DFT results

unsupported 8-cation-layer ZrO$_{2}$ (100) slab cleaved from the tetragonal P42/nmc phase, indices referred to a 3.6 × 3.6 × 5.2 Å cell, 1 × (2 N substituting for 3 O) per 37 Å² surface cell on each side / PBEsol on r2SCAN+rVV10 geometries (remark: not checked against measurements; it may have no barrier to the lower form; only metastable) / surface energy (mean of both faces, relative to the crystal and free NH3 and H2O at 0 K): 3.1 J/m² / energy relative to the bulk monoclinic (P21/c) phase and free NH3 and H2O at 0 K: 990.4 meV per cation / magnitude of the difference between its faces' vacuum levels: 0.00 eV